Compound & Symmetry & Theory & Offset of the lowest direct gap above the band gap computed with DD-r²SCANH [eV] \\
\hline
ZnAlON & Pca21 & DD-r2SCANH with spin-orbit coupling & 0.00 \\
O$_{12}$Sc$_{4}$Ti$_{3}$ & R3m & DD-r2SCANH & 0.09 \\